Calculated properties

- (110) surface of GaAs with one OH group bound to each outermost gallium atom and one hydrogen atom to each outermost arsenic atom, C atom (in C2H5Zn; bonded to 3 H and C) of the adsorbed product of the step O-H* + ZnEt2 → O-ZnEt* + C2H6, adsorbed at a surface density of 0.74 × 10¹⁴ per cm²: PBEsol ΔSCF on r2SCAN+rVV10 geometries (remark: not checked against measurements; the surface is metastable, as it has a lower form; the product may have lower forms) C 1s binding energy shift vs. C bonded to 3 H and C in gas-phase DEZ -1.15 eV